| compound | space group | system | functional | theoretical largest energy gap near the Fermi level [eV] | theoretical electronic gap between occupied and empty levels [eV] |
|---|---|---|---|---|---|
| cadmium zinc indium oxide (CdZnIn₄O₈) | C2/m | neutral point defect Oᵢ, cell size N_atoms = 28 | GW (G0W0 from r2SCAN) | 1.688 | 1.688 |